HSE06 on r²SCAN geometries gives a Zn atom (bonded to 4 O; 3.98 Å from the defect) at interstitial H (charge +1; as a hydroxyl; nearest metals In at 2.3 Å, Zn at 2.4 Å, Zn at 2.4 Å, Ga at 2.7 Å and In at 2.8 Å) in amorphous InGaZnO4 (cooled at 3 K/ps) (remark: such values missed their lab check; a learned potential made the glass; includes a lasting rearrangement of the glass) a ⁶⁷Zn quadrupolar coupling constant C_Q of 13.3 MHz.